DFT-r2SCAN gives Th3Al2 intermetallic (P4/mbm, tetragonal) (+3% isotropic strain within the (001) plane) a lowest optical phonon frequency at Γ (imaginary shown as negative) of 35.13 cm⁻¹.

DFT-PBEsol predicts that Al5InN5As (P3m1, trigonal) has a density of states within about 0.4 eV of the Fermi energy of 0.126 states/eV per atom, a shear modulus (VRH average) of 53.11 GPa, a polycrystalline Young's modulus (Hill) of 141.2 GPa, a C11 of 222.6 GPa, a C12 of 82.58 GPa and a C13 of 111.3 GPa.

DFT-PBE predicts that Zr2MoSnTe8 (zirconium molybdenum tin telluride) (P2/m, monoclinic) has a mean bond length between the Mo site and its 6 nearest neighbours of 2.780 Å.

DFT-r2SCAN gives YInAlN3 (yttrium indium aluminum nitride) (P3m1, trigonal) ((0001)-plane biaxial strain: -3%, cell clamped out of plane) an electron effective mass of 0.47 m0.